Simulation summary

compound	case	theory	remark	core-level Sc 2p3/2 binding-energy shift (relative to Sc bonded to 15 C in gaseous ScCp3, after adding the adsorbate-free surface's work function) [eV]	initial-state part of the Sc 2p3/2 shift (relative to Sc bonded to 15 C in gaseous ScCp3, after adding the adsorbate-free surface's work function) [eV]	final-state (screening) part of the Sc 2p3/2 shift (relative to Sc bonded to 15 C in gaseous ScCp3, after adding the adsorbate-free surface's work function) [eV]
uncovered (111) face of copper	Sc atom (bonded to H and 11 C, and to Cu of the surface) of intact adsorbed ScCp3, coverage 1.14 per nm²	r²SCAN ΔSCF on r²SCAN+rVV10 geometries	not checked against measurements; partly dissociated, with a bond stretched by over 18%; less sure for a transition metal in a compound	-1.36	1.25	-2.61